First-principles data

| compound | symmetry | system | method | remark | density of states within about 0.4 eV of the Fermi level [states/eV per atom] |
|---|---|---|---|---|---|
| HfVFeNi | P4mm | - | MS-B86bl | - | 0.904 |
| Y₃PSbAs | Pmmn | 2 + 2 superlattice | DFT-LDA | doubtful: the k-mesh, or the interpolation on it, may be too coarse | 0.141 |
| B2 VRu | Pm3̄m | - | DFT-LDA | - | 1.651 |
| CuAsSe | Pnma | - | DFT-LDA | - | 0.153 |
| Co4LiGaGe2 | P4/mmm | 1 + 1 superlattice | WC | - | 0.615 |
| L10 VPt | - | - | LAK | - | 0.734 |
| α-molybdenum diboride | P6/mmm | - | mTASK | - | 0.440 |
| W₃Ge | Pm3̄n | - | LAK | - | 0.436 |